Simulation summary

Formula; Symmetry; Case; Method; Density of states within about 0.4 eV of the Fermi level [states/eV per atom]
Ti3Pd5; P4/mmm; Cd substituting for Pd (next to 5 Pd and 5 Ti), 5% Cd; HSE06; 0.463